Calculated properties

crystal, space group, functional, remark, result
Ba2Ir2S3O, "Pm, No. 6", mBEEF, doubtful: it includes the strain energy of another functional's geometry, enthalpy of formation -1.24 eV atom⁻¹
Ag2AlGaTe4 (silver aluminum gallium telluride), "P21, No. 4", r2SCAN-L, doubtful: it includes the strain energy of another functional's geometry, "E_mix (ref. AgGaTe2 and AgAlTe2, both P21/c) 1.070 meV per atom"